p(2×2)-reconstructed Si(100) slab (initially adsorbate-free, tilted dimers) with HF added at an areal density of 5.1 nm⁻², recoil ejection of H from the surface, T = 0 K, cell area A = 1.18 nm², outward recoil ⊥ surface, outermost H bound to 1 surface Si by r²SCAN (remark: Bader's method divides the host's own bonds unreliably) -> mean partial charge from Bader analysis on the silicon attached to it before momentum transfer 0.69 e